Calculated properties

Tl3BrF2 (P21/m) by r2SCAN+rVV10 => C44 2.8 GPa, C55 7.2 GPa, C66 4.0 GPa, C15 0.5 GPa, C25 -0.1 GPa, C35 1.2 GPa
triclinic CoLa₄Si (P1̄) by DFT-r2SCAN => net magnetic moment μ 0.00 μB per atom